DFT results

crystal; symmetry; system; method; remark; result
Ga3AlAs4; P3m1; neutral As vacancy (site 1 of 4), 32-atom cell; LDA; doubtful: the moment doesn't fit the electron count, so bands are partly filled on this k-mesh; "net spin moment of the cell 0.667 μB; largest spin moment on one atom 0.123 μB"
YAlO3; R-3c; Ba substituting for Y, 25% Ba; LDA (VWN); -; "net spin moment of the cell 0.985 μB; largest spin moment on one atom 0.198 μB"
WMoO4; P-6m2, No. 187; Cl_O center (next to 3 W), Cl doping level: 25%; r2SCAN; doubtful; "net spin moment of the cell 0.119 μB; largest spin moment on one atom 0.052 μB"
Co; Fm-3m; Sn substituting for Co, 1 in 27; PW91; doubtful; net spin moment of the cell 40.19 μB
rutile TiO2; P4_2/mnm, No. 136; v_O⁰ center, 24 atoms per supercell; HSEsol; doubtful; "net spin moment of the cell 0.250 μB; largest spin moment on one atom 0.066 μB"
Mo4S2AsTe5; Cm, No. 8; pair arrangement: intermediate; r2SCAN+rVV10; doubtful: the moment doesn't fit the electron count, so bands are partly filled on this k-mesh; "net spin moment of the cell 0.997 μB; largest spin moment on one atom 0.163 μB"
Mg2SnSiN4; I-4; neutral Mg vacancy (site 1 of 2), 32-atom cell; mBJ; -; "net spin moment of the cell 2 μB; largest spin moment on one atom 0.394 μB"
La5YO9; P3m1; neutral La vacancy (site 4 of 5), 45-atom cell; PBE; doubtful: the moment doesn't fit the electron count, so bands are partly filled on this k-mesh; "net spin moment of the cell 0.753 μB; largest spin moment on one atom 0.148 μB"
Li3PSeS3; Cm, No. 8; Cl_Se center, sublattice concentration 1/8; LDA; -; "net spin moment of the cell 1 μB; largest spin moment on one atom 0.200 μB"
Hf3TiS5Se3; P3m1, No. 156; Nb_Ti center, sublattice concentration 1/4; PBE+D3(BJ); doubtful; "net spin moment of the cell 0.120 μB; largest spin moment on one atom 0.036 μB"
zinc-blende GaP; -; Si_Ga center, Si doping level: 12.5%; AM05; doubtful; "net spin moment of the cell 0.145 μB; largest spin moment on one atom 0.021 μB"
2H-AlN; -; O_N center, sublattice concentration 1/18; PBEsol; doubtful; "net spin moment of the cell 0.481 μB; largest spin moment on one atom 0.027 μB"
CdInAlO4; R3m, No. 160; v_Al⁰ center, 28 atoms per supercell; PBE; -; "net spin moment of the cell 3 μB; largest spin moment on one atom 0.456 μB"
HfZrO4; P2_1, No. 4; N_O center (site 2 of 4), N doping level: 12.5%; PW91; -; "net spin moment of the cell 1 μB; largest spin moment on one atom 0.673 μB"
BiSb3S2Te4; Cm; Mg substituting for Sb (site 3 of 3), 1 in 9; vdW-DF-cx; doubtful; "net spin moment of the cell 0.000 μB; largest spin moment on one atom 0.000 μB"
LiBO2; P2_1/c, No. 14; Cl_O center (4-fold site), sublattice concentration 1/16; SCAN; -; "net spin moment of the cell 1 μB; largest spin moment on one atom 0.277 μB"
ScInGa2O6; R3, No. 146; v_Ga⁰ center (site 2 of 2), 40 atoms per supercell; PBEsol; -; "net spin moment of the cell 2.998 μB; largest spin moment on one atom 0.352 μB"
ZrVF6; I4/mmm; neutral Zr-on-V antisite, 32-atom cell; r2SCAN; -; "net spin moment of the cell 1 μB; largest spin moment on one atom 2.193 μB"
AuCrO2; C2/m, No. 12; v_Cr⁰ center, 32 atoms per supercell; r2SCAN+rVV10; doubtful: the moment doesn't fit the electron count, so bands are partly filled on this k-mesh; "net spin moment of the cell 1.854 μB; largest spin moment on one atom 2.337 μB"
GaAl3P4; P1, No. 1; Ga_P⁰ center (site 2 of 4), 32 atoms per supercell; LDA; doubtful: the moment doesn't fit the electron count, so bands are partly filled on this k-mesh; "net spin moment of the cell 1.843 μB; largest spin moment on one atom 0.237 μB"
ZrSnS3Se; P3m1, No. 156; P_S center (site 2 of 3), sublattice concentration 1/12; r2SCAN+D3(BJ); doubtful; "net spin moment of the cell 0.132 μB; largest spin moment on one atom 0.022 μB"
orthorhombic KNbO3; -; v_K⁰ center, 30 atoms per supercell; r2SCAN; doubtful; "net spin moment of the cell 0.337 μB; largest spin moment on one atom 0.034 μB"
SbSeI; Pnma; P substituting for Se, 1 in 8; LDA; doubtful; "net spin moment of the cell 0.001 μB; largest spin moment on one atom 0.000 μB"
InScO3; R3c, No. 161; Pb_In center, sublattice concentration 1/8; AM05; -; "net spin moment of the cell 1 μB; largest spin moment on one atom 0.200 μB"
MgZn3O4; Pm, No. 6; Cu_Zn center (site 2 of 6), sublattice concentration 1/12; PBE; -; "net spin moment of the cell 1 μB; largest spin moment on one atom 0.726 μB"
cristobalite-type BPO4; -; Si_P center, sublattice concentration 1/5; PBEsol; -; "net spin moment of the cell 1 μB; largest spin moment on one atom 0.166 μB"
SnGeSi4N8; Pm, No. 6; v_Si⁰ center (site 1 of 4), 28 atoms per supercell; PBEsol; -; "net spin moment of the cell 4.002 μB; largest spin moment on one atom 0.581 μB"
CuCrS2; R3m, No. 160; Pd_Cu center, sublattice concentration 1/7; PBE; -; "net spin moment of the cell 20 μB; largest spin moment on one atom 3.152 μB"
In2GaAlO6; R3, No. 146; Cd_Al center, sublattice concentration 1/4; PBE; -; "net spin moment of the cell 1 μB; largest spin moment on one atom 0.114 μB"
Ta2O5; Cmmm, No. 65; Zr_Ta center, Zr doping level: 25%; LAK; doubtful; net spin moment of the cell 1 μB
LiC; Immm, No. 71; B_C center, -1.5% (100) epitaxial strain, dopant fraction 1/16; PBE; doubtful; "net spin moment of the cell 1 μB; largest spin moment on one atom 0.345 μB"
BaLaAlO4; I4mm, No. 107; v_Ba⁰ center, 35 atoms per supercell; PBEsol; -; "net spin moment of the cell 1.972 μB; largest spin moment on one atom 0.166 μB"